First-principles data

With PBEsol, we obtain for Co1 W1 (Pmma, #51) a volume of 13 Å³ per atom.